When monoclinic Cd1 Ga2 S2 Se2 (#5) is calculated with G0W0 from r2SCAN (with r2SCAN's spin-orbit coupling added), the minimum vertical band gap from one-shot GW with spin-orbit coupling is 3.12 eV and the calculated G₀W₀+SOC gap difference E_g(direct) − E_g(fundamental) is 0.00 eV.